Nd2Re3Si5 (P4/mnc) / r2SCAN (remark: metallic, and in good metals electrons carry most of the heat) / Pugh's ratio B/G: 1.80 / longitudinal sound velocity v_L: 5.48 km/s / shear wave velocity: 3.10 km/s / average sound velocity: 3.44 km/s / Debye temperature T_D: 397 K / minimum lattice thermal conductivity: 0.97 W/mK
LaCu2Si (P63/mmc) / r2SCAN / color coordinate L*: 76 / CIELAB a* (+ red, − green): -8 / CIE b*: 7 / C* value in CIELAB color space: 11
rhombohedral ordered FrBr0.5Cl0.5 (R-3m, No. 166) / r2SCAN+rVV10 / cell volume per atom: 47.0 A^3/atom
orthorhombic AgAuSe (Cmcm, No. 63) / r2SCAN / m_e*[100]: 0.27 m_e / m_e* along c: 0.31 m_e / electron effective mass along b: 0.33 m_e
monoclinic LiAg5Cl6 (C2/m, No. 12) / r2SCAN / effective mass of holes at an angle of 11° to [101]: 1.1 m_e / effective mass of holes at an angle of 12° to [10−1]: 1.4 m_e / hole effective mass along b: 2.7 m_e
rhombohedral ScTa4C5 (R-3m, No. 166) / r2SCAN / wavelength of the reflectance dip: 520 nm / reflectance at the dip: 33 %
orthorhombic Y6Rh5Cu (Cmmm, No. 65) / r2SCAN (remark: metallic, and in good metals electrons carry most of the heat) / Pugh's ratio B/G: 3.14 / longitudinal sound velocity v_L: 4.48 km/s / shear wave velocity: 2.12 km/s / average sound velocity: 2.38 km/s / Debye temperature T_D: 261 K / minimum lattice thermal conductivity: 0.66 W/mK
Sr2Pt4CuSb3 (P-4m2) / r2SCAN / average QTAIM atomic volume of Sr: 18.6 Å³ / average QTAIM atomic volume of Pt: 25.4 Å³ / average QTAIM atomic volume of Cu: 15.1 Å³ / average QTAIM atomic volume of Sb: 22.2 Å³
tetragonal V2CrB2 (P4/mbm, No. 127) / r2SCAN / color coordinate L*: 78 / CIELAB a* (+ red, − green): 2 / CIE b*: 0.00 / C* value in CIELAB color space: 2
tetragonal Mg5PdIn2Ga2 (P4/mbm, No. 127) / r2SCAN / number of electrons in occupied 4d states per Pd atom: 9.7 / barycentre of the filled part of the Pd 4d band referenced to the Fermi energy: -3.44 eV / number of electrons in occupied 5s states per In atom: 1.4 / barycentre of the filled part of the In 5s band referenced to the Fermi energy: -5.18 eV / number of electrons in occupied 5p states per In atom: 2.4 / barycentre of the filled part of the In 5p band referenced to the Fermi energy: -3.02 eV
hexagonal ordered Cs0.5Rb0.5YSe2 (P-6m2, No. 187) / HSE06 / calculated energy gap: 2.75 eV
orthorhombic KPtUS3 (Cmcm, No. 63) / r2SCAN / avg. Bader charge (K): 0.84 e / avg. Bader charge (Pt): -0.17 e / avg. Bader charge (U): 2.04 e / avg. Bader charge (S): -0.90 e
C4H12N2O8P2Zn2 (P-1) / r2SCAN+rVV10 / K_0: 35 GPa
rhombohedral Ta2VSe4S2 (R3m, No. 160) / HSE06 / calculated energy gap: 0.00 eV
BaSr2Ti2O7 (I4/mmm) / r2SCAN shifted to the HSE06 gap / E_onset (direct absorption, α = 1/μm): 4.01 eV / calculated absorption onset relative to the band gap: 0.67 eV / E_onset (direct absorption, α = 10/μm): 4.28 eV / optical absorption coefficient for vertical transitions at a wavelength of 589 nm: 0.00 per μm / ideal PCE at 0.5 μm absorber thickness (direct transitions only): 0.6 %
orthorhombic ZrTa5 (Cmmm, No. 65) / r2SCAN / cell volume per atom: 18.8 A^3/atom
monoclinic Cs2YThS4 (P2/m, No. 10) / r2SCAN+rVV10 / Y–S nearest-neighbor distance: 2.79 angstrom / Th–S nearest-neighbor distance: 2.81 angstrom / Cs–S nearest-neighbor distance: 3.43 angstrom
rhombohedral Ca2LaPd9 (R-3m, No. 166) / r2SCAN / EFG V_zz (Ca): 0.43 ×10²¹ V/m² / Ca quadrupolar asymmetry parameter η_Q: 0.00 / size of the Ca NMR quadrupolar coupling C_Q: 0.426 MHz / max. NQR freq. (Ca): 0.091 MHz / EFG V_zz (La): 11.5 ×10²¹ V/m² / La quadrupolar asymmetry parameter η_Q: 0.00
Na3MnPu2Se6 (C2/m) / r2SCAN+rVV10 / avg. Bader charge (Na): 0.86 e / avg. Bader charge (Mn): 1.21 e / avg. Bader charge (Pu): 1.78 e / avg. Bader charge (Se): -1.22 e
monoclinic Sr2Ti13O22 (C2, No. 5) / r2SCAN+U / cell volume per atom: 11.3 A^3/atom
Ta3AsS3 (P63/m) / r2SCAN / Fermi-level density of states g(E_F) in the presence of SOC: 0.38 per eV per atom
triclinic Eu3B8O16 (P-1, No. 2) / HSE06 / calculated energy gap: 0.00 eV
orthorhombic HfGaGe (Cmcm, No. 63) / r2SCAN / imaginary part of the interband dielectric function at 0.5 eV: 39 / imaginary part of the interband dielectric function at 0.75 eV: 29 / imaginary part of the interband dielectric function at 1 eV: 23 / imaginary part of the interband dielectric function at 1.25 eV: 21 / imaginary part of the interband dielectric function at 1.5 eV: 19 / imaginary part of the interband dielectric function at 2 eV: 20
CsSnSbI6 (P312) / r2SCAN+rVV10 / size of the I NMR quadrupolar coupling C_Q: 507 MHz / max. NQR freq. (I): 134 MHz